Simulation summary

* diamond(111), with one H on each top C atom, after replacing 9.1 H per nm² by Cl, reaction H(surface) + HCl(g) → Cl(surface) + H2(g), 0.88 nm² supercell: r2SCAN+rVV10 (remark: this method missed its lab check on metals) mean energy change of the reaction on going from zero to this coverage 1.27 eV, interval-averaged reaction energy (coverage from 4.6/nm² to the current coverage) 1.91 eV
* Cl-exchanged Ge(100)-(2×1):H (one H per dimer atom) with 6.3 H per nm² converted to Cl, reaction H(surface) + 1/2 Cl2(g) → Cl(surface) + 1/2 H2(g), 1.28 nm² supercell: rev-vdW-DF2//r2SCAN+rVV10 (remark: r2SCAN+rVV10 missed its lab check on metals) mean energy change of the reaction on going from zero to this coverage -1.51 eV
* initially unpassivated rhodium (111) surface with iodine adsorbed to an areal density of 12.1 atoms/nm², reaction 1/2 I2(g) → I(surface), 0.75 nm² supercell: rev-vdW-DF2//r2SCAN+rVV10 (remark: r2SCAN+rVV10 missed its lab check; a rebuilt layer, which a real surface needn't reach; r2SCAN+rVV10's magnetism here may be an artefact) mean energy change of the reaction on going from zero to this coverage -1.09 eV, interval-averaged reaction energy (coverage from 8.0/nm² to the current coverage) -0.39 eV
* fluorine-modified α-Al2O3(1-102) (6.6 O/nm² of the bare surface replaced, each by 2 F), reaction O(surface) + F2(g) → 2 F(surface) + 1/2 O2(g), 1.22 nm² supercell: RPBE//r2SCAN+rVV10 (remark: not checked against measurements; a rebuilt layer, which a real surface needn't reach) mean energy change of the reaction on going from zero to this coverage -4.85 eV
* SrTiO3(001) (tetragonal, TiO2-terminated), starting from the bare surface, with 2.5 O per square nanometre exchanged for 2 F apiece, reaction O(surface) + F2(g) → 2 F(surface) + 1/2 O2(g), 1.21 nm² supercell: RPBE//r2SCAN+rVV10 (remark: not checked against measurements) mean energy change of the reaction on going from zero to this coverage -5.14 eV